Task: estimate the DFT-r2SCAN result for ordered Sc2Mg0.5Zn0.5Rh (R-3m).
Answer: L* value 67, a* coordinate in CIELAB color space 3, CIE 1976 b* coordinate -4 and CIELAB chroma C* 5